First-principles data

formula; system; method; remark; ⁶⁹Ga quadrupolar coupling constant CQ [MHz]; asymmetry of the EFG tensor; net unpaired spin inside the atomic Voronoi polyhedron [electrons]; local s-channel spin population (PAW-sphere projection) [electrons]; local p-channel spin population (PAW-sphere projection) [electrons]; d-orbital spin population in the atom's PAW sphere [electrons]
alpha-gallium nitride; lithium replacing gallium complexed with phosphorus replacing nitrogen (Li_Ga–P_N), charge +1, spin 1/2, about C1 symmetry, nucleus: Ga with 4 N at 1.92 to 2.00 Å, 3.03 Å from the atom with the most spin; hybrid DFT (HSE06); this charge is never the stable one; 21.4; 0.37; 0.002; 0.001; 0.001; 0.001